Calculated properties

dangling bond on a Si atom back-bonded to two Si atoms and one O atom near the HfO$_{2}$/SiO$_{2}$/Si(001) interface (model 2), 0.5 Å into the Si from interface 1, the upper (001) face of Si against SiO2, total charge 0, reaction: Si• + NH3 → Si-NH2 + H
functional: HSE06 hybrid DFT
remark: one path at one site in one model; the bonds that change differ from those named; the released atom ends up bonded, not free; not checked against measurements
ΔE$_{TS}$ vs. DB⁰ + NH$_{3}$(g): 0.04 eV
E$_{FS}$ relative to neutral DB + NH$_{3}$(g): -1.40 eV

SiO$_{2}$/Si$_{0.5}$Ge$_{0.5}$(001) strained to Si, Si dangling bond (backed by two Si and one Ge, a centre of the Pb family) near the interface, 0.9 Å into the Si0.5Ge0.5 from interface 1, total charge 0, reaction: Si• + NH3 → Si-NH2 + H
functional: LC-ωPBE
remark: one path at one site in one model; the bonds that change differ from those named; the released atom ends up bonded, not free; may include a change elsewhere in the stack; not checked against measurements
ΔE$_{TS}$ vs. DB⁰ + NH$_{3}$(g): 0.94 eV